[r2SCAN+rVV10] bare RuAl(110), surface Al atom (bonded to 6 Ru and 3 Al, and to Ta of the adsorbate; 0.1 Å below the adsorbate-free surface's top heavy atom) beside reacted Ta(NMe2)5 (split into C8H24N4Ta (on Al and Ru), C2H5N (on Al and Ru) and H (on Ru)), coverage 1.00 per nm² (remark: other products may be lower): minimum Al–Ru bond length = 2.50 Å, largest bonded Al–Ru distance = 2.62 Å, Al-Al bond length (min) = 2.84 Å, length of the longest aluminum–aluminum bond = 2.94 Å, d(Al–Ta_ads) = 3.09 Å